DFT results

trigonal AlGaIn2Sb4 (#156)
functional: MACE-MPA-0 (machine-learned potential)
lowest optical phonon at the zone centre (negative if imaginary): 31.72 cm⁻¹